Calculated properties

| Formula | Space group | System | Method | Result |
|---|---|---|---|---|
| Hf4CN3 (01-18) surface | R-3m | - | r2SCAN+rVV10 | surface energy 2.04 J/m2 |
| Y15Ag16GaSe32 | P1 | (1-11) surface | r²SCAN | surface energy 0.52 J/m2 |
| Bi3Cd5O12 | P-62m | (10-10) surface | r²SCAN | surface energy 0.59 J/m2 |
| Sc5Te3 (10-11) surface | P63/mcm | - | r²SCAN | work function 3.08 eV |
| alpha-GeSe | Pnma | neutral Ge vacancy | r2SCAN+rVV10 | change of the net moment by a vacancy 0.00 μB |
| SrRh3P2 | C2/m | - | r²SCAN | formation energy -0.93 eV/atom |
| Y5S7 | C2/m | - | r2SCAN+rVV10 | computed band gap 0.00 eV |
| Sr2Ti3O8 | C2/m | Al on Ti's site | derived from HSE06, and from the study of a defect (r2SCAN, against HSE06's band edges) | distance of the dopant's acceptor level from the nearer band edge 1.17 eV |